{"formula": "α-cristobalite SiO₂(101) surface with 4.9 single silanol groups per nm²", "case": "band of the O-H stretch of OH bonded to Hf (the higher in wavenumber of 2 such; one mode per cell) at the reacting site after the step O-HfCl2(OH)* + H2O → O-HfCl(OH)2* + HCl (earlier: HfCl4 binds at O-H and loses Cl as HCl, then H2O replaces the grafted group's Cl with OH, releasing HCl), simulation cell of 1.6 nm²", "xc": "GGA-PBEsol", "remark": "such values missed their lab check in r2SCAN+rVV10; the product may have lower forms", "wave number (harmonic) [1/cm]": 3835}
{"formula": "otherwise H-passivated (110) surface of Si", "case": "band of the Si-H stretch of SiH bonded to two Cl and Ge (one mode per cell) at the reacting site after the step SiHCl3(g) → SiHCl2* + Cl* (at two bonded surface atoms (bare Ge and bare Ge)), simulation cell of 1.3 nm²", "xc": "rev-vdW-DF2", "remark": "the product may have lower forms", "wave number (harmonic) [1/cm]": 2175}
{"formula": "(0001) face of beta-Si₃N₄ carrying 6.0 NH₂ sites and 6.0 NH sites per nm²", "case": "band of the rock of NH2 bonded to Hf and Si (mixed with the twist of NH2 bonded to Hf and Si; one mode per cell) at the reacting site before the step N-HfCl3* + N2H4 → N-HfCl2(NHNH2)* + HCl (earlier: HfCl4 binds at N-H and loses Cl as HCl), simulation cell of 1.5 nm²", "xc": "rev-vdW-DF2", "remark": "such values missed their lab check in r2SCAN+rVV10; less sure, as it couples to atoms that were held", "wave number (harmonic) [1/cm]": 831}
{"formula": "wurtzite ZnO", "sg": "P63mc", "case": "Al on Zn's site next to Li on Zn's site, charge 0, Cs symmetry, local vibrational mode: the highest of 10, mainly a stretch of O-Al", "xc": "r²SCAN", "remark": "its lab check passed, but had no case like this", "wave number within the harmonic approximation [1/cm]": 740, "¹⁸O-labelled mode wavenumber in the harmonic approximation (label replacing one ¹⁶O at 1.76 Å from the Al of the defect) [1/cm]": 718}
{"formula": "pristine Mo(110)", "case": "band of the C-H stretch of CH3 bonded to three Mo (one mode per cell) at the reacting site before the step Me* → CH2* + H* (earlier: Me is adsorbed alone), simulation cell of 1.1 nm²", "xc": "r2SCAN+rVV10", "remark": "such values missed their lab check in r2SCAN+rVV10", "wave number (harmonic) [1/cm]": 2888, "anharmonic wavenumber ν̃_anh (Morse approximation) [1/cm]": 2734, "ν̃_harm with H replaced by ²H [1/cm]": 2125}
{"formula": "Ge(100)-(2×1) with the dangling bond of each dimer atom saturated by H", "case": "band of the antisymmetric deformation of CH3 bonded to N (mixed with the antisymmetric deformation of CH3 bonded to C; 2 modes per cell) at the reacting site after the step Ge-H* + Hf(NEtMe)4 → Ge-NEtMe* + HfH(NEtMe)3, simulation cell of 1.3 nm²", "xc": "r2SCAN+rVV10", "remark": "the product may have lower forms", "intensity-weighted mean harmonic frequency [1/cm]": 1478, "ν̃_harm with H replaced by ²H [1/cm]": 1066}
{"formula": "Ru(0001) covered by a quarter monolayer of hcp-hollow O in a (2×2) structure", "case": "band of the bend of CH bonded to two C and Ru (the 5th highest in wavenumber of 5 such; one mode per cell) at the reacting site after the step RuCp2 → C10H9Ru* + H* (RuCp2 dissociates at a C-H bond of a ring), simulation cell of 1.0 nm²", "xc": "GGA-PBEsol", "remark": "such values missed their lab check in r2SCAN+rVV10; the product may have lower forms", "wave number (harmonic) [1/cm]": 778}
{"formula": "pristine Al(111)", "case": "band of the bend of CH bonded to two C and Ru (mixed with the C-C stretch of CH bonded to two C and Ru; the highest in wavenumber of 6 such; 2 modes per cell) at the reacting site after the step RuCp2 → Ru(C5H5)* + C5H5*, simulation cell of 1.1 nm²", "xc": "rev-vdW-DF2", "remark": "such values missed their lab check in r2SCAN+rVV10; the product may have lower forms", "intensity-weighted mean harmonic frequency [1/cm]": 1397}
{"formula": "(-111) facet of monoclinic HfO₂ hydroxylated to 2.3 terminal and 2.3 bridging OH sites per nm²", "case": "band of the Hf-O stretch of OH bonded to Hf (mixed with the torsion of OH bonded to Hf; one mode per cell) at the reacting site before the step O-H* + InMe3 → O-InMe2* + CH4, simulation cell of 1.3 nm²", "xc": "r2SCAN+rVV10", "remark": "such values missed their lab check in r2SCAN+rVV10", "wave number (harmonic) [1/cm]": 536}
{"formula": "4H-SiC", "sg": "P63mc", "case": "B on Si's site next to B on Si's site, 4H polytype, charge 0, C1 symmetry, local vibrational mode: the 3rd highest of 4, mostly of atoms other than the defect's B and B, in a phonon gap", "xc": "PBEsol at r2SCAN's lattice", "remark": "its lab check passed, but had no case like this", "wave number within the harmonic approximation [1/cm]": 690}
{"formula": "amorphous InGaZnO4 with 6.9 OH per nm²", "case": "band of the bend of OH bonded to Al and Zn (mixed with the bend of OH bonded to two Zn; the higher in wavenumber of 2 such; one mode per cell) at the reacting site after the step O-AlCl2* + H2O → O-AlCl(OH)* + HCl (earlier: AlCl3 monomer binds at O-H and loses Cl as HCl), 1.2 nm² cell", "xc": "GGA-PBEsol", "remark": "such values missed their lab check in r2SCAN+rVV10; one small patch, and a learned potential made the glass; the product may have lower forms", "wave number (harmonic) [1/cm]": 753}